Calculated properties

Sr:Hf₀.₅Zr₀.₅O₂ in the antipolar Pbca phase, 3.12 cation% Sr, with compensating V_O on 1.56% of O sites, polar-phase (111) in-plane lattice, ε∥ = +1%, this phase in its lowest-energy epitaxial orientation, single quasirandom Zr₁₆Hf₁₅SrO₆₃ supercell by HSE06 on r2SCAN+rVV10 geometries (remark: not checked against measurements) → film energy relative to the polar orthorhombic phase (Pca2_1) film -7.0 meV per formula unit